r²SCAN, from the Fermi surface gives Cu$_2$Zn$_3$Ga (P$\bar{3}$m1, #164) a mean plasma energy ħω_p of 7.81 eV.